Q: What does LAK give for V_O defect in a stack of m-HfO2(010) sandwiched between TiN(001) electrodes, with added O at an areal density of 3.7 nm⁻² (site in the monoclinic-phase HfO2 film with 3 Hf bonds, 4.7 Å from the electrode's outermost plane at interface 1, 9.4×10¹³ cm⁻²) (remark: one site in one model; includes a wider rearrangement of the stack; not checked against measurements)?
A: The E_form (E_F = electrode Fermi level, μ referenced to molecular O2) is 4.86 eV, the energy change for transferring the O from this site into the electrode in place of an inner N, which shifts towards or into the interface (negative when favourable) is 6.13 eV, the E_scav(O), this site → pre-existing V_N in the electrode (negative = exothermic) is 0.67 eV and the E(O moved to nearer interface) − E(O at this site) is 2.58 eV.